Simulation summary

clean monoclinic ZrO2(-111) surface, surface Zr atom (bonded to 6 O, and to Cl of the adsorbate; 1.4 Å below the adsorbate-free surface's top heavy atom; one of 4 alike) beside the adsorbed product of the step HfCl3* → HfCl2* + Cl* (earlier: HfCl4 dissociates at its bond to Cl), areal coverage of 0.75 per square nanometer by r2SCAN+rVV10 (remark: the product may have lower forms) -> d_min(Zr–O) 2.02 Å, maximum bond distance r_max(Zr–O) 2.27 Å, d(Zr–Cl_ads) 2.80 Å